Simulation summary

Formula & Space group & System & Theory & Remark & Result \\
\hline
Mg4CdZnO6 & P-3m1 & - & SevenNet-0 (machine-learned potential) & - & C$_{44}$ 56.75 GPa \\
Zr2S3Te & Pmn21 & - & rev-vdW-DF2 & - & mean atomic volume 24.6 Å³/atom \\
sinoite (disilicon dinitride oxide) & - & -1% uniaxial strain along [001] & GGA-PBE & without LO-TO splitting & highest-frequency Γ mode without LO–TO splitting 1041 cm⁻¹ \\
LaYAl$_{2}$O$_{6}$ & I$\bar{4}$2m & - & AM05 & doubtful & reciprocal of the direction-averaged inverse hole effective mass 1.082 m_0 \\
Ba2MgOsO6 & Fm-3m & at 3 GPa & r²SCAN & - & DOS within ~0.2 eV of E$_{F}$ 0.407 states/eV per atom; electron spin polarization in an energy window around E$_{F}$ 99.92 %; maximum spin magnetic moment on a single atom 0.876 μ_B \\
GeYSbS$_{4}$ & I$\bar{4}$m2 & at 1 GPa & PET-MAD-S 1.6 (machine-learned potential) & - & mean atomic volume 23.0 Å³/atom \\
WSiC$_{2}$ & Cm & +0.5% uniaxial strain along [100] & GGA-PBEsol & - & strain energy E$_{s}$ 0.265 meV per atom; uniaxial stress σ (positive in tension) 1.584 GPa \\
AgInFe$_{2}$Te$_{4}$ & I$\bar{4}$2m & -1.5% biaxial strain in the (001) plane & GGA-PBEsol & - & lattice parameter a 6.048 Å; c 12.49 Å; crystal density 6.142 g/cc; mean NN distance 2.592 Å; shortest Fe–neighbor distance in the first coordination shell 2.530 Å; longest Fe bond length in the first coordination shell 2.530 Å \\